Computed values

Task: estimate the BEEF-vdW result for InScGe2O7 (C2/m).
Answer: median energy of the optical transitions 8.127 eV

Task: estimate the rev-vdW-DF2 result for HfSn4S4Se6 (P3m1) (+2% biaxial strain in the (0001) plane).
Answer: median energy of the optical transitions 3.515 eV, energy relative to the unstrained cell 7.334 meV/atom and mean in-plane stress, positive in tension 2.330 GPa